Q: What does PET-MAD-S 1.6 (machine-learned potential) give for trigonal LiInSb (#164)?
A: The lowest zone-centre optic mode frequency (negative when imaginary) is 43.68 cm⁻¹.

Task: estimate the DFT-LDA result for PdSnSb2 (Cmmm).
Answer: lowest zone-centre optic mode frequency (negative when imaginary) 66.42 cm⁻¹

Q: What does r2SCAN meta-GGA give for tetragonal Cs₂O₈IBr (#119) (under biaxial strain of +1% in the (001) plane)?
A: The lowest zone-centre optic mode frequency (negative when imaginary) is -40.72 cm⁻¹, the average ε_∞ is 2.434, the polarization-averaged long-wavelength refractive index is 1.560 and the extraordinary minus ordinary refractive index is -0.004.

Q: What does EAM (force field) give for Cu3Au-type TiPt₃ (-1% uniaxial strain parallel to [111])?
A: The lowest zone-centre optic mode frequency (negative when imaginary) is 91.47 cm⁻¹.

Q: What does SevenNet-l3i5 (machine-learned potential) give for tetragonal AgLiHgSiS₄ (#82) (fixed AgLiHgSiSe₄ cell)?
A: The lowest zone-centre optic mode frequency (negative when imaginary) is 34.32 cm⁻¹.

Task: estimate the HSE06 hybrid DFT result for tetragonal Ti₂CuZn (#139).
Answer: lowest zone-centre optic mode frequency (negative when imaginary) 146.5 cm⁻¹

Task: estimate the GGA-PBEsol result for NiCoS2 (R-3m).
Answer: lowest zone-centre optic mode frequency (negative when imaginary) 110.1 cm⁻¹

Task: estimate the r2SCAN meta-GGA result for orthorhombic Na₂Ag₂Al (#71).
Answer: lowest zone-centre optic mode frequency (negative when imaginary) 64.50 cm⁻¹